formula	case	method	V Bader charge [e]	Hirshfeld moment on V [μB]	total magnetic moment [μB]	shortest V–H interatomic distance [Å]	shortest V–N interatomic distance [Å]
lone vanadium (V) atom on free-standing monolayer h-BN with a six-atom vacancy (one ring) singly H-terminated at each of 6 rim atoms	at the site where it adsorbs	r²SCAN+rVV10	0.51	3.91	5	1.94	2.21